AgCu2PS4 (space group No. 31) | HSE12s | computed widest gap near the Fermi level 2.654 eV | computed gap between filled and empty levels 2.654 eV
K2BaThS4 (space group No. 10), point defect Ba_i[0], 32-atom cell | DD-RSH-CAM (remark: doubtful: a hybrid seldom loses a moment, so this one has probably kept a false state from its start) | computed widest gap near the Fermi level 3.167 eV | net spin moment of the cell 0.000 μB | largest spin moment on one atom 0.002 μB
CoB2O4 (space group No. 15), point defect Sb_Co, 25% Sb | optB88-vdW (remark: not the ground state; doubtful) | computed widest gap near the Fermi level 0.532 eV
CaCu3Sn4O12 (space group No. 204), point defect Va_Sn[0], 40-atom cell | OFR2 | computed widest gap near the Fermi level 0.793 eV | computed gap between filled and empty levels 0.000 eV
In6GaAs5Sb2 (space group No. 8) | r²SCAN0 | computed widest gap near the Fermi level 0.401 eV | computed gap between filled and empty levels 0.401 eV
Ge8S3Se4Te (space group No. 8) | rev-vdW-DF2 | computed widest gap near the Fermi level 0.209 eV | computed gap between filled and empty levels 0.209 eV
Ge6SSe4Te (space group No. 156), point defect S_Se[0] (site 1 of 4), 36-atom cell | HSE06 | computed widest gap near the Fermi level 0.491 eV | computed gap between filled and empty levels 0.491 eV
P2Se (space group No. 11), point defect S_Se, 1 in 8 | HSE06+D3(BJ) | computed widest gap near the Fermi level 0.587 eV | computed gap between filled and empty levels 0.587 eV
CuPN2 (space group I-42d), W substituting for Cu, 1 in 8 | B3LYP (remark: doubtful) | computed widest gap near the Fermi level 1.100 eV | net spin moment of the cell 1 μB | largest spin moment on one atom 0.732 μB
Na5CuO2Te (space group No. 123), point defect Sb_Te, 1 in 4 | r²SCANh | computed widest gap near the Fermi level 1.508 eV | computed gap between filled and empty levels 0.000 eV | net spin moment of the cell 1 μB | largest spin moment on one atom 0.508 μB
orthorhombic SiSe2 (space group Ibam) | evGW0@r²SCAN | computed widest gap near the Fermi level 3.393 eV | computed gap between filled and empty levels 3.393 eV [lab value: SiSe2 (phase not stated): band gap 2.4 eV]
Cs3H2F (space group P-3m1), neutral Cs vacancy (next to 3 F and 3 H), 24-atom cell | r²SCAN | computed widest gap near the Fermi level 3.192 eV | computed gap between filled and empty levels 0.000 eV
Pb5Se2Te3 (space group C2/m), Na substituting for Pb (next to 6 Se), 1 in 15 | r²SCAN | computed widest gap near the Fermi level 1.069 eV | computed gap between filled and empty levels 0.000 eV
Ca3MgO4 (space group No. 65) | B3PW91 | computed widest gap near the Fermi level 5.896 eV | computed gap between filled and empty levels 5.896 eV
In2Se5 (space group P1) | DSH+SOC | computed widest gap near the Fermi level 2.053 eV | computed gap between filled and empty levels 2.053 eV
La3BiO6 (space group R-3), Sr substituting for La, 1 in 12 | HSE06 | computed widest gap near the Fermi level 2.465 eV | computed gap between filled and empty levels 1.129 eV | net spin moment of the cell 1 μB | largest spin moment on one atom 0.141 μB
MgSiO3 post-perovskite (space group Cmcm), Ir substituting for Mg, 1 in 6 | r²SCAN0 | computed widest gap near the Fermi level 4.468 eV | computed gap between filled and empty levels 4.468 eV | net spin moment of the cell 1 μB | largest spin moment on one atom 0.776 μB [lab value: undoped MgSiO3 (enstatite, Pbca): band gap 8.8 eV (300 K, normal-incidence specular reflectance)]
Ba2Cu2SSe2 (space group No. 12), point defect S_Se[0], 28-atom cell | CAM-B3LYP | computed widest gap near the Fermi level 4.791 eV | computed gap between filled and empty levels 4.791 eV
Ba2LaTaO6 (space group No. 148), point defect Hf_Ba, 12.5% Hf | HSE06 | computed widest gap near the Fermi level 3.973 eV | computed gap between filled and empty levels 1.193 eV
ScIn3Al4N8 (space group P3m1) | DD-RSH-CAM | computed widest gap near the Fermi level 2.229 eV | computed gap between filled and empty levels 2.229 eV
InGa2AlP4 (space group No. 25), point defect Cd_In, 1 in 4 | HSE06 | computed widest gap near the Fermi level 1.963 eV | computed gap between filled and empty levels 0.000 eV
FrLiMgTe2 (space group I-4m2), neutral Mg vacancy, 25-atom cell | DD-r²SCANH | computed widest gap near the Fermi level 2.611 eV | computed gap between filled and empty levels 0.000 eV | net spin moment of the cell 2 μB | largest spin moment on one atom 0.289 μB
InSbSTe2 (space group No. 1) | B3PW91 | computed widest gap near the Fermi level 1.076 eV | computed gap between filled and empty levels 1.076 eV
BeZn3S2Se2 (space group Cmm2), neutral S vacancy, 32-atom cell | HSEsol | computed widest gap near the Fermi level 3.044 eV | computed gap between filled and empty levels 3.044 eV